Simulation summary

crystal, system, method, remark, "isotropic S-33 hyperfine coupling constant of the atom with the largest spin density, charge state +3 [MHz]"
S-on-O substitution near the interface between an amorphous HfO2 overlayer and a WS2 monolayer, "layer: amorphous HfO2, distance from interface 1: 3.0 Å, bonded atoms: 3 Hf", HSE06+D3(BJ), one site in one model; this method missed its lab check, 48.7
V_O with added S near the a-HfO2/a-InGaZnO4 interface, "d_int = 0.0 Å (in a-HfO2, from interface #1)", HSE06, one site in one model; this method missed its lab check, 22.5